Calculated properties

| compound | symmetry | case | method | E_vac − E_CBM [eV] |
|---|---|---|---|---|
| monoclinic SbF5 | C2/c | (510) face, F (out of 5 F) termination above 2 F (out of 5 F), 3 F (out of 5 F), 2 Sb, 4 F (out of 5 F) and 5 F, from the bulk band edges | HSE | 5.9 |
| InMoO4 | Cmmm | (100) surface, ending in O over InMoO2, from the bulk band edges | r2SCAN+U | 5.4 |
| monoclinic Mg2HgSe3 | Cc | (010) face, MgHgSe2 termination above Mg2Se2, from the bulk band edges | HSE | 4.4 |
| Nb2Rh2GaSb | I-42d | (001) surface, ending in 2 Rh over Nb2GaSb, from the bulk band edges | r²SCAN | 4.0 |
| monoclinic Cu2Fe2Ge4O13 | P21/m | (001) face, 2 O termination above Ge, from the bulk band edges | HSE | 5.8 |
| orthorhombic BaNiF4 | Cmc21 | (110) face, F termination above Ni, from the bulk band edges | HSE | 1.6 |
| monoclinic Ag2Al2TeSe3 | C2 | (001) face, Se termination above Al, from the bulk band edges | r2SCAN+rVV10 | 4.2 |
| rhombohedral SnSb2Te4 | R-3m | (10-14) face, Te termination above Sb, from the bulk band edges | HSE | 4.2 |
| cubic Ni4TiGeO8 | F-43m | (100) face, a half-occupied layer of Ni2O4 termination above Ti, from the bulk band edges | r2SCAN+U | 4.3 |
| Cu2ZnSiTeS3 | Cm | (010) surface, ending in S over Cu, from the bulk band edges | r²SCAN | 4.2 |
| tetragonal GeSiS4 | I-4 | (001) face, a half-occupied layer of Ge termination above 2 S, from the bulk band edges | HSE | 3.9 |
| orthorhombic AgAlO2 | - | (010) face, O termination above AgAl, from the bulk band edges | HSE | 4.8 |
| monoclinic Ba3Zn6Si4TeO20 | C2/m | (010) face, Si2O4 termination above Zn2O2, from the bulk band edges | r²SCAN | 3.4 |
| orthorhombic Ba4MgSi2N6 | Fddd | (011) face, Ba termination above Ba and N, from the bulk band edges | r²SCAN | -0.1 |
| monoclinic ZnIn2SeS3 | P2/m | (001) face, Se termination above S, from the bulk band edges | r2SCAN+rVV10 | 4.9 |
| orthorhombic SrMgGe | Pnma | (101) face, SrGe termination above Sr, from the bulk band edges | HSE | 2.2 |